{"formula": "β-trisilicon tetranitride", "sg": "P6_3/m", "case": "interstitial Ir, charge 0, spin 1/2, about C1 symmetry, nucleus: Si with 4 N at 1.74 to 1.82 Å and 1 Ir at 2.34 Å, 2.34 Å from the atom with the most spin", "xc": "DD-PBE0 on HSE06 geometries", "spin density integrated over the atom's Voronoi cell [electrons]": -0.004}
{"formula": "bixbyite diindium trioxide", "sg": "Ia-3", "case": "C substituting for O, net spin 0 μB at charge +6 and 1 μB at charge +5", "xc": "HISS", "remark": "it has rearranged away from the named sites; one charge is never the lowest (negative U); an unsure charge correction", "mass-weighted displacement ΔQ between charge states +6 and +5 [amu^½ Å]": 3.32, "peak atomic displacement for the +6/+5 charge-state pair [angstrom]": 0.18}
{"formula": "interstitial H atom in the vicinity of the a-HfO2/a-In2O3 interface", "case": "2.3 Å into the amorphous In2O3 from interface 1, bonded to 1 O at charge +1, bonded to 2 In at charge -1", "xc": "HSE", "remark": "one site in one model; one charge is only metastable; includes a wider rearrangement of the stack; its depth differs with its charge; this method missed its lab check; includes rebonding", "mass-weighted displacement ΔQ between charge states +1 and -1 [amu^½ Å]": 26.4}
{"formula": "the gas-phase protolysis Ir(hfac)(CO)2 + CH3OH → Ir(CH3O)(CO)2 + Hhfac", "case": "Hhfac: hexafluoroacetylacetone (enol), hfac: hexafluoroacetylacetonate", "xc": "ωB97X-D3(BJ)", "entropy of reaction at 298 K and 1 bar [J/(mol K)]": 40.2, "ΔZPE of reaction [kJ/mol]": 0.1}
{"formula": "gallium monoarsenide (GaAs)", "case": "interstitial Fe, charge +2, spin 2, about C3v symmetry, nucleus: Ga with 4 As at 2.44 to 2.51 Å, 5.12 Å from the atom with the most spin", "xc": "PBEsol on HSE06 geometries", "spin density integrated over the atom's Voronoi cell [electrons]": -0.004}
{"formula": "cyclo[C(CH3)(SiCl)CHCHCHCH] on ZrSi2(021), Si-terminated, axes c < a < b", "xc": "optB88-vdW//rev-vdW-DF2", "remark": "the same calculation in rev-vdW-DF2 missed its lab check", "formation energy with CH4(g), SiH4(g), HCl(g) and H2(g) as reference species [eV]": 4.52}
{"formula": "noncentrosymmetric orthorhombic Pca2₁ polymorph of HfO2", "case": "clamped to the polar phase's (101) plane at +3% biaxial strain, in its own lowest orientation", "xc": "r2SCAN+rVV10", "average QTAIM atomic charge of Hf [e]": 2.74, "average QTAIM atomic charge of O [e]": -1.37}
{"formula": "3C-carborundum", "sg": "F-43m", "case": "Co substituting for Si, 3C polytype, charge 0, spin 1/2, about Cs symmetry, nucleus: Si with 4 C at 1.87 to 1.89 Å, 3.13 Å from the atom with the most spin, mean of 2 alike", "xc": "HSE", "remark": "the isotropic part lacks core polarization", "A_iso(²⁹Si) [MHz]": -24.2, "A_dip(²⁹Si) (A∥ = A_iso + 2A_dip) [MHz]": -1.64}
{"formula": "reaction Al(hfac)(CH3)* → Al(hfac)* + CH3* on Al/Cu-terminated η2-CuAl(001) (axes b < c < a)", "case": "hfac: hexafluoroacetylacetonate", "xc": "harmonic transition-state theory on RPBE//rev-vdW-DF2", "log10(kf/s⁻¹) at 200 °C": 1.2, "log10(kf/s⁻¹) at 300 °C": 3.2, "log10(kf/s⁻¹) at 400 °C": 4.6, "lg(k_rev/s⁻¹) at 300 °C, site-normalised, unit coverages": 8.6}
{"formula": "α-quartz silicon(IV) oxide", "case": "C substituting for O paired with interstitial K, charge +1, spin 1, about C1 symmetry, nucleus: K with 6 O at 2.43 to 2.85 Å and 1 C at 2.75 Å, part of the defect, 2.75 Å from the atom with the most spin", "xc": "DD-PBE0 on HSE06 geometries", "e²qQ/h of ³⁹K [MHz]": -5.47, "spin density integrated over the atom's Voronoi cell [electrons]": 0.034}
{"formula": "zinc-blende boron monophosphide", "case": "Au substituting for B", "xc": "HSE", "zero-phonon transition energy for hole capture by the q = -1 defect [eV]": 1.15}
{"formula": "amorphous Ga-Zn oxide (Ga:Zn = 1:1)", "case": "O atom (bonded to 1 Ga and 2 Zn at 1.81 to 1.91 Å), defect-free, quenched sample 8", "xc": "r²SCAN", "remark": "such values missed their lab check; a learned potential made the glass", "¹⁷O QCC (C_Q) [MHz]": 4.88, "electric field gradient asymmetry parameter": 0.28}